Compound & Space group & Case & Functional & Result \\
\hline
CoAu5In4 & Cm & (010) surface, 8.8 Å film & DFT-HSE06 & density of states within about 0.2 eV of the Fermi energy 0.296 states/eV per atom; spin polarization ratio near the Fermi energy -5.41 %; highest spin magnetic moment among all atomic sites 2.003 μB \\
BaCdOPo & P6₃mc & neutral vacant O site (VO), 32-atom host supercell & r²SCANh & calculated widest gap in the density of states around E_F 1.628 eV; calculated HOMO-LUMO gap 1.628 eV \\